Calculated properties

With hybrid DFT (HSE06), we obtain for copper substituting for hafnium in ordered Hf0.5Zr0.5O2 (Pc) (polar orthorhombic phase, Hf and Zr in alternate (001) planes, charge 0, spin 3/2, about C1 symmetry, nucleus: Cu with 6 O at 1.96 to 2.17 Å, part of the defect and with the most spin) (remark: transition-metal guests' couplings missed their lab check; a lower, rearranged state exists; much of the isotropic part may be the PAW potential's error; the orbital term is left out, and may be large) a principal ⁶³Cu hyperfine value (smallest in size) of -180 MHz, a principal ⁶³Cu hyperfine value (middle in size) of -214 MHz, a principal ⁶³Cu hyperfine value (largest in size) of -236 MHz and a core-polarization part of the isotropic ⁶³Cu hyperfine coupling of -106 MHz.